PtAg2Cu3 [R3m]
functional: PET-OMat-S (machine-learned potential)
stiffness matrix element C44: 33.47 GPa
polycrystalline Poisson's ratio ν (Hill average): 0.350
vL (polycrystal): 4.104 km s⁻¹
polycrystalline transverse sound velocity: 1.972 km s⁻¹
θD^el: 270.2 K

GaAl2As3 [P3m1]
functional: r²SCAN
mean atomic volume: 22.8 Å³ per atom

Co2AuSe4 [I41/amd], Se-site Cl, 1 in 16
functional: SG4
D(E) averaged from about 0.4 eV below to about 0.4 eV above EF: 0.447 states/eV per atom

BaZrAs2O8 [C2/m], Ba-site Sr, 1 in 4
functional: SevenNet-l3i5 (machine-learned potential)
substitutional energy: 0.27 eV

Ca5SbP2 [Fmmm], P-site C, 1 in 8
functional: PBEsol
substitutional energy: 4.10 eV

CaScHf2N4 [Imma], (110) slab, 4.6 Å film
functional: PBEsol
γ_surf: 1.38 J m⁻²

orthorhombic yttrium nickelate perovskite, (100) slab, 8.2 Å film
functional: PBEsol
magnetization M: 0.07 μB/atom

Ti2CSb [R-3m]
functional: HSEsol
D(E) averaged from about 0.4 eV below to about 0.4 eV above EF: 0.622 states/eV per atom

SnGePb6 [P-42m]
functional: PET-OMAD-S (machine-learned potential)
highest Γ-point phonon frequency of the simulation cell: 162.2 1/cm

Sc6Sb5Se [C2/m], (010) slab, 18.3 Å film
functional: SOGGA
calculated VBM–CBM gap: 0.00 eV

Ta [Im-3m], Co substituting for Ta, 1 in 32
functional: r²SCAN
cell parameter a: 3.289 Å
mean distance between the dopant and its 8 nearest neighbours: 2.781 Å
lattice volume change on a per-atom basis: -1.381 %

TaMo [P4mm], (110) slab, 4.5 Å film
functional: EAM (force field)
γ_surf: 2.09 J m⁻²

RuCo2AlC [P4/mmm]
functional: LDA
remark: doubtful: it includes the strain energy of another functional's geometry
formation enthalpy: -0.26 eV per atom

Mg2Y2Cu [C2/c], neutral Y vacancy, 30-atom cell, from the pure elements
functional: PBEsol
E_form: 1.83 eV

Ga4AlSb5 [I-4]
functional: r²SCAN
cell parameter a: 9.712 Å
lattice parameter c: 6.142 Å

Rb2Li2ZrTe4 [C2], neutral Te vacancy, 36-atom cell
functional: PBEsol
calculated largest spacing between adjacent energy levels near the Fermi level: 1.024 eV
calculated E_gap (HOMO-LUMO): 0.666 eV

SrBi2O6 [P-31m], Bi-site Ru, 25% Ru
functional: DD-RSH-CAM
calculated largest spacing between adjacent energy levels near the Fermi level: 3.535 eV
calculated E_gap (HOMO-LUMO): 3.535 eV
M_tot per cell: 3 μ_B
maximum atom-resolved spin moment: 2.026 μ_B
experiment: undoped SrBi2O6 (P-31m): optical gap 2.0 eV (diffuse reflectance)

Sr2SnGe2 [P4/mbm], neutral Ge vacancy, 30-atom cell
functional: PBEsol
D(E) averaged from about 0.4 eV below to about 0.4 eV above EF: 0.436 states/eV per atom

Mg2AgPd3Zn2 [Fmmm]
functional: SG4
D(E) averaged from about 0.4 eV below to about 0.4 eV above EF: 0.327 states/eV per atom
ΔE_mix vs. P4/mmm MgAg2Zn and P4/mmm MgPd2Zn: 18.36 meV per atom

W3Ag [Pm-3m]
functional: r2SCAN+SOC
D(E) averaged from about 0.4 eV below to about 0.4 eV above EF: 0.573 states/eV per atom

InBiSe2 [R3m], neutral Bi self-interstitial, 28-atom cell, from the pure elements
functional: LAK
remark: doubtful: it includes the strain energy of another functional's geometry
E_form: 2.17 eV

SrAg2Te2 [P-3m1], (11-20) slab, 9.3 Å film
functional: vdW-DF-C09
remark: doubtful: it includes the strain energy of another functional's geometry
γ_surf: 0.55 J m⁻²

barium nickel trioxide (BaNiO3) [P63mc], Ba-site Ta, 1 in 6
functional: HSE06
calculated largest spacing between adjacent energy levels near the Fermi level: 3.152 eV
calculated E_gap (HOMO-LUMO): 3.152 eV
M_tot per cell: 3 μ_B
maximum atom-resolved spin moment: 0.922 μ_B

Lu2Ni2In [P4/mbm], (100) slab, 10.8 Å film
functional: PBEsol
calculated VBM–CBM gap: 0.00 eV